Simulation summary

- co-substituted antipolar Pbca-ZrO2 with Al at a cation fraction of 6.25% and Cl at an anion fraction of 3.12%, zero stress, one Zr30Al2O62Cl2 special quasirandom structure (SQS): r2SCAN+rVV10 effective coordination number of Cl 2.5, mean bond length of Cl 2.463 Å